Computed values

PBEsol on r2SCAN+rVV10 geometries gives an unsupported r-HfO2(111) film (R3, 5 cation layers) (indexed on a 5.1 × 5.1 × 5.1 Å cell, at -1.5% biaxial strain, bare, faces named by its polarization as cut) (remark: not checked against measurements) a parent-crystal energy at the film's strain, referenced to the bulk monoclinic P21/c phase at zero strain of 209.0 meV per cation.
ωB97M-V//ωB97X-D3(BJ) gives gaseous triazole (name: 1,2,4-triazole) a ΔE_relax (cation, neutral geometry → cation geometry) of -0.40 eV.
r2SCAN+rVV10 on rev-vdW-DF2 geometries predicts that an ordered monolayer of the thiol C12H26S (R-SH → RS* + ½ H2, R = dodecyl) on (111) face of bare gold (grafting density 4.58 molecules/nm², 1 per simulation cell) (remark: not checked against measurements; without the metal adatoms that real thiolates bind; without the herringbone reconstruction) has a ΔE_rxn per molecule (vs uncoated surface + gas, negative if favourable) of -1.59 eV.
B2GP-PLYP-D3(BJ)//ωB97X-D3(BJ) gives the gas-phase dissociation C6F14 → n-C3F7 + n-C3F7 (parent molecule: perfluorohexane) (remark: not checked against measurements) a bond cleavage energy at 0 K of 3.46 eV.
DD-r2SCAN gives the point defect B_Si in low quartz (SiO2) (spin state with total moment 1 μB for defect charge 0 and 0 μB for defect charge -1) an ε(0/-) − Ev of 3.83 eV and an Ec − ε(0/-) of 6.75 eV.
HSE06-D3(BJ)//r2SCAN+rVV10 gives bis(cyclopentadienyl)ruthenium adsorbed on a full inhibitor layer of acetic acid (bound by AcOH + NH2* → C2H3O2* + NH3; 4.3 per nm²) on NH2/NH-terminated amorphous Si3N4 (4.3 NH2/nm², 4.3 NH/nm²) (supercell area of 1.16 nm²) (remark: not checked against measurements; one patch of a glass that a learned potential made; the slab has a lower form) a molecular adsorption energy (negative if bound) of -0.81 eV.
LC-ωPBE-D3(BJ)/SMD//B3LYP-D4 predicts that HF2⁻-induced splitting of InF2(H2O)-OIn(OH)2(H2O) (In2O3 model cluster) at its In–O bond under aqueous conditions (with 3 more explicit water molecules and 1 mol dm⁻³ etchant, entering group attaches to the metal first, not the most favourable route found) (remark: this method missed its lab check; the metal has fewer neighbors than in many solids, so may react far more easily than its film; the metal may hold too few waters; ωB97M-V's barriers on metals are below measured ones; forms with a further bridge, which can be much lower, were left out) has a ΔG‡ at 25 °C (maximum rise in G from the reactants or any prior minimum) of 55.6 kJ/mol.
LAK on r2SCAN geometries predicts that an O atom (bonded to 1 In and 2 Ga; 2.78 Å from the defect) at an O vacancy holding one H (charge +1; as H on metal; the missing O was bonded to 2 Ga and 1 Zn; nearest metals Ga at 1.7 Å, Ga at 1.9 Å, Zn at 2.3 Å, Ga at 3.6 Å and In at 3.8 Å) in a-InGaZnO4 (low density, 4.75 g/cc) (remark: such values missed their lab check; a learned potential made the glass) has an oxygen-17 quadrupolar coupling C_Q of 5.20 MHz.
RPBE//rev-vdW-DF2 gives the reaction Mo(N(CH3)2)3(NH)* → Mo(N(CH3)2)3N* + H* on Mo/N-terminated β-Mo2N(001) (remark: this method puts whole depositions too far uphill) a reaction energy E_rxn, non-interacting separate adsorbates of -0.30 eV.
ωB97M(2)//PBE0-D3(BJ) predicts that the gas-phase reaction CoCp2 + HF → CoCpF + CpH (remark: not checked against measurements; far from the other functionals; a ground state's spin is unsure) has a ΔH_298K for the reaction of 187.3 kJ/mol.
optB88-vdW//rev-vdW-DF2 gives the reaction Al(CH3CH(CH2)CH3)2* + Ti(N(CH3)2)2Cl2* → Al(CH3CH(CH2)CH3)2Cl* + Ti(N(CH3)2)2Cl* on Al-terminated γ-TiAl(110) (remark: the same calculation in rev-vdW-DF2 missed its lab check) an activation energy Ea (reference: reactants adsorbed separately) of 0.50 eV.
rev-vdW-DF2//r2SCAN+rVV10 gives CH4/H:4H-SiC(0001), with each top-layer Si bonded to a single H (molecularly adsorbed at 1.02 per nm²) (remark: not checked against measurements) an adsorption energy (negative if bound) of -0.09 eV.
transition-state theory on optB88-vdW//r2SCAN+rVV10 predicts that H2O adsorbed on a full inhibitor layer of hexamethyldisilazane (bound by SiMe3(NHSiMe3) → Si2C6H18N* + ½ H2; 2.0 per nm²) on bare tungsten(110) (supercell area of 1.48 nm²) (remark: r2SCAN+rVV10 missed its lab check on layers' densities and losses; includes a rearrangement of the surface; some of the layer's molecules broke further as it was packed) has an Arrhenius activation energy for molecular desorption (250 °C) of 0.56 eV, a log10[k_des,mol (s⁻¹)] at 150 °C of 10.2, a log10[k_des,mol (s⁻¹)] at 250 °C of 11.5, a log10[k_des,mol (s⁻¹)] at 350 °C of 12.3 and a log10[k_des,mol (s⁻¹)] at 450 °C of 12.9.
ωB97X-D3(BJ) predicts that gaseous Si(nPr)(OMe)3⁺ (doublet, cation of: trimethoxy(propyl)silane) has a Si–C distance (center to ligand) of 2.153 Å, a Si–O distance (center to ligand) of 1.585 Å, a min ∠C-Si-O of 98 deg, a maximum C-Si-O angle of 103 deg, a smallest angle subtended at silicon by two bonded oxygen atoms of 116 deg and a maximum O-Si-O angle of 117 deg.
r2SCAN+rVV10 gives tetrakis(dimethylamido)hafnium adsorbed on a full inhibitor layer of hexafluoroacetylacetone (enol) (bound by Hhfac → C5HO2F6* + ½ H2; 2.5 per nm²), less one molecule per cell, on bare ruthenium(0001) (supercell area of 1.57 nm²) (remark: not checked against measurements) a molecular adsorption energy (negative if bound) of -1.72 eV.
r2SCAN predicts that oxygen-vacancy–fluorine complex near the interface of an amorphous HfO2 film on amorphous InGaZnO4 (2.4 Å from interface 1 on the amorphous InGaZnO4 side) (remark: one site in one model; includes a wider rearrangement of the stack; a lower structure may be missing; not checked against measurements) has a reaction energy for defect passivation using F2 molecules as source or sink of atoms, Fermi level at the middle of the amorphous InGaZnO4 band gap (exothermic negative) of -3.16 eV and a passivation energy relative to HF less 1/2 H2, EF at midgap of amorphous InGaZnO4 (negative if exothermic) of -0.34 eV.